Formula  Symmetry  Method  ΔE<sub>f</sub> [eV per atom]
GdMnO3  Pnma  LAK  -2.99